Calculated properties

Ga<sub>2</sub>V<sub>2</sub>O<sub>7</sub> (space group C2/m, monoclinic) by r2SCAN meta-GGA => magnetic moment 0.18 μB per atom
TaNiCu (space group P-6m2), (11-20) surface, 6.2 Å film by HSE06 hybrid DFT => calculated band gap 0.00 eV
Al<sub>6</sub>As<sub>5</sub>Sb (space group R3, rhombohedral), neutral Sb interstitial, 48-atom host supercell by optB86b-vdW (remark: doubtful: the moment doesn't fit the electron count, so bands are partly filled on this k-mesh) => calculated widest gap near the Fermi level 0.644 eV, calculated gap between filled and empty levels 0.000 eV
CsCuTiSe<sub>3</sub> (space group P2<sub>1</sub>/m, monoclinic) by DFT (PBEsol) => transverse speed of sound in a polycrystal 1.900 km/s, elastic Debye temperature 215.5 K
Y3O4Br (space group Cmcm), S substituting for Br, 1 in 4 by r2SCAN meta-GGA => net spin moment of the cell 1 μB, largest spin moment on one atom 0.774 μB
SrMg2As2 (space group P-3m1), (10-11) surface, 6.8 Å film by BEEF-vdW => calculated smallest direct gap 1.348 eV
Mo3Re2S7Te3 (space group Cm), sheet, 1 layer by HSE06+D3(BJ) => calculated smallest direct gap 1.096 eV
RbMnI<sub>3</sub> (space group P-1, triclinic), neutral Li at an interstitial site, 30-atom host supercell by MS-B86bl (remark: doubtful: the moment doesn't fit the electron count, so bands are partly filled on this k-mesh) => net spin moment of the cell 0.859 μB, largest spin moment on one atom 4.319 μB
BaNiGe (space group Pnma), Si substituting for Ge, 1 in 8 by HSE06 hybrid DFT => density of states within about 0.4 eV of the Fermi level 0.416 states/eV per atom
tantalum nitride(110) surface (space group I4<sub>1</sub>md, tetragonal), d<sub>slab</sub> = 9.2 Å by HISS+SOC => ionization energy 3.17 eV
ZrNbSb (space group Pnma), neutral Nb vacancy, 24-atom cell by HSE06 hybrid DFT => density of states within about 0.4 eV of the Fermi level 0.390 states/eV per atom
Sr<sub>2</sub>Ga<sub>2</sub>Al (space group C2/m, monoclinic) by MACE-MPA-0 (machine-learned potential) => formation energy -0.40 eV per atom